* Ca2AuCu (space group Amm2): LDA average volume per atom 23 Å^3/atom
* cubic TaPtTl (space group F-43m, cubic): r2SCAN formation energy per atom -0.1 eV/atom
* LaPtSb (space group P63mc): r2SCAN ρλ product along [001] 116.6 10⁻¹⁶ Ω m²
* rhombohedral MgMnC2O6 (space group R-3, rhombohedral), -1.5% biaxial strain in the (10-10) plane: r2SCAN total magnetic moment per atom 0.5 μ_B/atom
* tetragonal Mg4GeSe5 (space group I4/m, tetragonal): HSEsol (remark: doubtful: the cell's symmetry or starting geometry may have kept it from a lower structure) calculated band-gap energy 1.5 eV
* tetragonal BaPtZnGa2 (space group I-4m2, tetragonal): r2SCAN+SOC density of states N(E) averaged over approximately E_F ± 0.2 eV 0.549 states/eV per atom
* trigonal Co2AlGe2 (space group P-3m1, trigonal), -2% biaxial strain in the (0001) plane: PBEsol average volume per atom 13 Å^3/atom
* Y3AlN4 (space group R3m): HISS calculated band-gap energy 3.2 eV
* tetragonal Sc2InAlC (space group P4/mmm, tetragonal): r2SCAN intrinsic resistivity at 300 K 28 μΩ-cm
* rhombohedral CaHgO2 (space group R-3m, rhombohedral), +4.5% uniaxial strain along [11-20], other dimensions held: HSE06 calculated minimum direct band gap 4.331 eV, elastic strain energy 9.008 meV/atom, uniaxial stress (tension positive) 3.823 GPa
* AuAg3 (space group I4/mmm): LDA density of states N(E) averaged over approximately E_F ± 0.2 eV 0.270 states/eV per atom, mean magnitude of the group velocity on the Fermi surface 12.61 10⁵ m/s
* cubic Ba2RhNbO6 (space group Fm-3m, cubic): r2SCAN (remark: without LO-TO splitting) highest Γ-point phonon frequency 774 cm-1
* orthorhombic MgThN2 (space group Pmmn, orthorhombic): PBEsol (remark: doubtful) total (electronic + ionic) dielectric constant 23
* Ge2BiSbTe5 (space group R3m): HSE06 calculated minimum direct band gap 0.415 eV
* orthorhombic MoGeSi (space group Fdd2, orthorhombic): r2SCAN+rVV10 density of states N(E) averaged over approximately E_F ± 0.2 eV 0.237 states/eV per atom
* hexacelsian (BaAl2Si2O8) (space group P-3, trigonal): PBEsol lowest zone-centre optic mode frequency (negative when imaginary) 82.92 cm-1
* tetragonal YAu5As (space group P4/mmm, tetragonal), on the lattice of YPt5As: HSE06 calculated band-gap energy 0.0 eV
* L21 Cu2ZnAl: rSCAN density of states N(E) averaged over approximately E_F ± 0.2 eV 0.168 states/eV per atom, mean magnitude of the group velocity on the Fermi surface 14.56 10⁵ m/s
* La3Tl3SeS2Te3 (space group Cm): PBEsol formation energy per atom -1.3 eV/atom
* Pb2Sn2MgTe5 (space group R3m): LDA (remark: doubtful: it includes the strain energy of another functional's geometry) formation energy per atom -0.4 eV/atom
* orthorhombic CN (space group Pnnm, orthorhombic): HSE06 calculated band-gap energy 5.4 eV
* Mg2CdZnO4 (space group I-42m): r2SCAN average volume per atom 13 Å^3/atom
* cubic CdHf3N4 (space group Pm-3m, cubic): BEEF-vdW lowest zone-centre optic mode frequency (negative when imaginary) 108.8 cm-1
* rhombohedral KNS3 (space group R3m, rhombohedral): HSE06 calculated band-gap energy 0.4 eV
* CrHfWN3 (space group P3m1): PBEsol stiffness matrix element C33 707.4 GPa, stiffness matrix element C44 138.1 GPa, ν_H 0.260, longitudinal sound velocity v_l (polycrystalline) 6.706 km/s, transverse wave speed c_T in a polycrystalline solid 3.819 km/s, elastic Debye temperature θ_D 588.5 K
* half-Heusler ScPtSb (space group F-43m), -3% biaxial strain in the (110) plane: r2SCAN (remark: without LO-TO splitting) highest Γ-point phonon frequency 258 cm-1
* monoclinic Ba2InSi3 (space group Cm, monoclinic): PBEsol Si-site bond length averaged over the 4 nearest neighbours 2.728 Å
* trigonal ordered ZnSe0.5Te0.5 (space group P3m1, trigonal): LDA calculated band-gap energy 0.3 eV; vs experimental value: ZnSe0.5Te0.5 (alloy, F-43m): band gap 2.12 eV
* InNbO4 (space group P2/c): N12 (remark: doubtful: it includes the strain energy of another functional's geometry) formation energy per atom -2.2 eV/atom
* orthorhombic ordered Mg0.4Cd0.4Hg0.2Te (space group Imm2, orthorhombic), +0.8% biaxial strain in the (100) plane: PBEsol elastic strain energy 0.828 meV/atom, mean biaxial stress (tension positive) 0.490 GPa
* LaAu2Sn2 (space group I4/mmm): MS2 (remark: doubtful: it includes the strain energy of another functional's geometry) formation energy per atom -0.7 eV/atom
* monoclinic Cr2AlC (space group C2/m, monoclinic): rev-vdW-DF2 total magnetic moment per atom 0.3 μ_B/atom